Ge(100)-(2×1), with one SH and one H on each dimer, and every SH on the same side of the row, band of the S-H stretch of SH bonded to Ge (one mode per cell), 1.3 nm² cell by rev-vdW-DF2 → d_avg of the bonds involved in the stretching mode 1.359 Å